Calculated properties

C2 N2 Ti3 V1 in #160
functional: GFN1-xTB (tight binding)
bulk modulus: 246 GPa

ditantalum silicide(1 0 1) surface in #140, 7.9 Å slab
functional: DFT (LDA)
remark: doubtful: it includes the strain energy of another functional's geometry
surface energy: 3.08 J/m2